Calculated properties

Compound & Symmetry & Case & Method & Remark & Result \\
\hline
wurtzite GaN & P6_3mc & lithium–calcium complex (Li_Ga–Ca_Ga), charge -2, spin 1/2, about Cs symmetry, nucleus: Ga with 4 N at 1.94 to 1.96 Å, 3.35 Å from the atom with the most spin & hybrid DFT (HSE06) & - & quadrupole coupling eQVzz/h of ⁶⁹Ga 5.03 MHz; field-gradient asymmetry η 0.77; net spin on the atom (in its Voronoi cell) -0.001 electrons; net p spin on the atom (in its PAW sphere) -0.001 electrons \\
monoclinic ZrO2 & P2_1/c & ruthenium replacing zirconium (Ru_Zr), charge +2, spin 1, about C1 symmetry, nucleus: Ru with 7 O at 1.84 to 2.15 Å, part of the defect and with the most spin & r2SCAN on HSE06 geometries & not checked against measurements; the ground state is unsure & quadrupole coupling eQVzz/h of ¹⁰¹Ru 108 MHz \\
fluorinated (111) facet of bixbyite In2O3 carrying 3.4 F per square nanometre & - & reaction In(OiPr)2* + F* + iPrOH(g) → In(OiPr)3* + HF(g) at a top In atom (originally bonded to 3 O and 3 F), surface area of 1.78 nm² per cell & rev-vdW-DF2//r2SCAN+rVV10 & not checked against measurements; a state may be metastable & reaction energy of the ligand's uptake 0.22 eV \\
F-43m SiGe host with manganese incorporated at 3.12% of the germanium lattice positions (7.3×10²⁰ cm⁻³) & - & ordered alloy, periodically repeated neutral dopants, lattice constants fixed at the undoped r2SCAN values, no SOC & LAK on r2SCAN geometries & not checked against measurements; its carriers are neither clearly free nor bound; the valence band edge is ill-defined & shift on doping of the lowest level into which the valence band edge splits (majority spin) -0.380 eV; spectral weight of the lowest level into which the valence band edge splits (majority spin) 50 %; shift on doping of the second-lowest level into which the valence band edge splits (majority spin) 0.652 eV; spectral weight of the second-lowest level into which the valence band edge splits (majority spin) 47 % \\
amorphous Ga-Zn oxide (Ga:Zn = 1:5) & - & Zn atom (bonded to 4 O at 1.85 to 2.37 Å), defect-free, quenched sample 6 & HSE06 on r2SCAN geometries & such values missed their lab check; a learned potential made the glass & quadrupole coupling C_Q of ⁶⁷Zn -42.5 MHz \\
Zr & P6_3/mmc & bound vacancy–carbon pair, vacancies in thermal equilibrium, CH4 and H2 partial pressures of 1 bar each, neglecting compound formation & PBEsol on rescaled r2SCAN geometries & not checked against measurements; a site further from the vacancy may bind it more & log10 of the solubility in C atoms per host atom (100 °C) -13.5; log10 of the solubility in C atoms per host atom (400 °C) -4.7 \\
gaseous SiF2I & - & name: difluoroiodosilyl radical & binary-encounter-Bethe (BEB) theory on G0W0 levels//ωB97X-D3(BJ) & not checked against measurements & electron-impact ionization rate coefficient (Maxwellian electrons, kT = 2 eV) 3e-16 m³/s; electron-impact ionization rate coefficient (Maxwellian electrons, kT = 3 eV) 2.4e-15 m³/s; electron-impact ionization rate coefficient (Maxwellian electrons, kT = 5 eV) 1.5e-14 m³/s; electron-impact ionization rate coefficient (Maxwellian electrons, kT = 10 eV) 7.2e-14 m³/s \\
H2O2/HF(aq) oxidation of the Si-H bond of SiH-H at the edge of an H-passivated 10-Si-atom cage cut from bulk silicon, mimicking (100) silicon & - & 3 more explicit waters, c(etchant) = 1 mol/L, etchant preassembled, oxidation in one step & ωB97M-V/C-PCM//B3LYP-D4 & this method missed its lab check & Gibbs energy barrier at 25 °C (largest rise from the reactants or any minimum reached first) 146.9 kJ/mol; log10 of the Eyring rate per bond in s⁻¹ (25 °C, 1 mol/L of preassociated etchant) -12.9 \\
NbP & I4_1md & substrate-free layer, 0.67 nm thick, parallel to the (100) plane, 4-atomic-layer slab, ordered F adsorption on the top side at a coverage of 2.6 × 10¹⁴ atoms/cm² & RPBE on rescaled r2SCAN geometries & not checked against measurements & adsorption energy per F atom (against ½ F2, negative if bound, without zero-point energy) -4.61 eV \\
adsorbed AlH(CH3)2 on an Al3Sc(111) surface terminated by aluminum and scandium and already carrying 2.5 acetylacetonate ligands per square nanometer & - & 2.03 nm² cell, acac: acetylacetonate & rev-vdW-DF2 & this method missed its lab check on clean surfaces & adsorption energy (negative if bound) -1.37 eV \\
product complex of the vapor-phase ligand exchange Pt(C5H7O2)2 + BCl3 → Pt(C5H7O2)Cl + BCl2OC(CH3)(CHC(CH3)(O)) & - & singlet; acac: acetylacetonate & ωB97X-D3(BJ) & - & entropy at 298 K and 1 bar relative to the separated reactants -162.5 J/(mol K); Pt-Cl distance (additional bond between the two reactants) 2.31 Å; Pt-Cl Mayer bond order (additional bond between the two reactants) 0.57; total Hirshfeld charge on the first reactant's atoms 0.36 e \\
hydroxylated (1-102) surface of α-Al2O3 with OH coverages of 4.1 nm⁻² (terminal) and 4.1 nm⁻² (bridging) & - & surface Al atom (bonded to 5 O, and to S of the adsorbate; 1.6 Å below the adsorbate-free surface's top heavy atom) beside reacted H2S (split into SH (on Al) and H (on O)), θ = 0.82 nm⁻² & PBEsol ΔSCF on r2SCAN+rVV10 geometries & its lab check passed, but had no case like this; its calibration, in a metal, may not carry over; other products may be lower & core-level Al 2p3/2 binding energy (from the vacuum level of the adsorbate-free surface, calibrated to one measured line) 78.89 eV \\
ZrHfO4 & Pc & nitrogen replacing oxygen (N_O), O site, 2 Hf + 1 Zr neighbours at a mean 2.11 Å, net moment 1 μB at charge 0 and 0 μB at charge -1, metastable form at charge -1 & HISS & one charge is never the lowest (negative U); such values missed their lab check & relaxation energy (charge 0, from the geometry of charge -1) 1.35 eV; Huang Rhys factor (charge 0, from the geometry of charge -1) 36; effective phonon energy (charge 0, along the 0/-1 configuration coordinate) 32 meV; relaxation energy (charge -1, from the geometry of charge 0) 1.32 eV; Huang Rhys factor (charge -1, from the geometry of charge 0) 34; effective phonon energy (charge -1, along the 0/-1 configuration coordinate) 34 meV \\
perovskite-type SrTiO3 in which barium replaces 4 of the strontium atoms in 8 formula units & - & one quasi-random cell, (110) film at -2% biaxial strain, space group Ama2 & r2SCAN+rVV10 & not checked against measurements; for one orientation of the dopants & share of O in the valence band edge 0.99; share of Ti in the conduction band edge 0.93 \\
O vacancy near the interface of nitrided SiO2 on 4H-SiC(11-20) & - & 5.3 Å into the amorphous SiO2 from interface 1, at a site bonded to 2 Si, Fermi level at the VBM of 4H-SiC, against O2 molecules & DFT (r2SCAN) & one site in one model; not checked against measurements & formation energy (charge +2) 7.60 eV; formation energy (charge +1) 7.13 eV; formation energy (charge 0) 5.85 eV \\
the reaction MoCl5* + SiH3* → MoCl4* + SiH3Cl* on Mo/Si-terminated tetragonal MoSi2(110) & - & - & rev-vdW-DF2 & this method missed its lab check & activation barrier from the separately adsorbed reactants 0.59 eV \\
O2* → 2O* step on Rh(211) precovered with hexafluoroacetylacetonate (hfac) at 1.7 per nm² & - & 1.78 nm² cell, hfac: hexafluoroacetylacetonate & rev-vdW-DF2 & not checked against measurements; the layer has a lower arrangement that the search missed; the search may have missed a lower arrangement of the layer & reaction energy (each species adsorbed separately) -2.58 eV \\
monoclinic Ga2O3 & - & hafnium–carbon complex (Hf_Ga–C_O), ground-state configuration in each charge state & DD-r2SCAN & the pair may not be bound; its two charges lie on unlike sites or axes; not checked against measurements & transition level above valence band (+1/-1) 3.94 eV; pressure coefficient of the transition level's height above the valence band (+1/-1) 17 meV/GPa; pressure coefficient of the transition level's depth below the conduction band (+1/-1) 28 meV/GPa \\
aqueous conversion of [Hf(OH)4(H2O)2] and C4H6O5 into [Hf(C4H3O5)(OH)(H2O)3] with elimination of 2 H2O & - & ligand, in any protonation state: L-malate & PBE0-D3(BJ)/SMD//B3LYP-D4 with no outer waters & not checked against measurements, and ωB97M-V/SMD's mean absolute error on binding constants is 9.3 log units & log10 of the equilibrium constant at 25 °C 9.0 \\
As on the dangling-bond Si site of N_2O≡Si•, near the Si4O5N2-on-Si(001) interface & - & 1.9 Å deep in a-Si4O5N2, measured from interface 1 & hybrid DFT (HSE06) & one site in one model; shallow levels aren't counted & stable charge across the gap of Si 0.00 e \\
reaction Mo(CH2CHCH2)Cp(CO)2* → Mo(cyclo[CCHCHCHCH])(CH2CHCH2)(CO)2* + H* on Mo(321) precovered with 1.8 (Cp) per nm² & - & in-plane cell area 1.67 nm² & harmonic transition-state theory on r2SCAN+rVV10//rev-vdW-DF2 & the same calculation in rev-vdW-DF2 missed its lab check on clean surfaces' barriers; may be too fast, as any rise to the separated fragments isn't counted & log10 of the reaction probability per collision from the gas (300 °C, if the layer doesn't block it) 0.0 \\
bare Si(111), with adatoms and rest atoms (2×2) & - & surface Si atom (bonded to 3 Si, and to Zr of the adsorbate; 0.3 Å above the adsorbate-free surface's top heavy atom) beside reacted ZrCl4 (split into Cl3Zr (on Si) and Cl (on Si)), coverage 0.65 per nm² & r2SCAN+rVV10 & the real surface's full reconstruction is left out; other products may be lower & shortest bond length Si-Si 2.45 Å; longest bond length Si-Si 2.57 Å; bond length Si-Zr (to the adsorbate) 2.74 Å \\
zinc-blende CdTe & F-43m & As on Te's site next to a vacancy of Te, in its lowest form at each charge & DFT (r2SCAN) & not checked against measurements & lowest principal value of the elastic dipole (positive if it expands the crystal) (charge +1, Fermi level at the valence band top) 4.0 eV; middle principal value of the elastic dipole (positive if it expands the crystal) (charge +1, Fermi level at the valence band top) 4.0 eV; highest principal value of the elastic dipole (positive if it expands the crystal) (charge +1, Fermi level at the valence band top) 4.3 eV \\
the reaction W((CH3)3CN)2(N(CH3)2)2* → W((CH3)3CN)2(CH3NCH2)(N(CH3)2)* + H* on Si-terminated tetragonal WSi2(112) & - & - & harmonic transition-state theory on optB88-vdW//rev-vdW-DF2 & the same calculation in rev-vdW-DF2 missed its lab check on barriers & log10 of the forward rate constant in s⁻¹ (200 °C) -3.9; log10 of the forward rate constant in s⁻¹ (300 °C) -0.9; log10 of the forward rate constant in s⁻¹ (400 °C) 1.2; log10 of the backward rate constant in s⁻¹ (300 °C, per site at unit coverages) -2.1; log10 of the reaction probability per collision from the gas (300 °C) 0.0 \\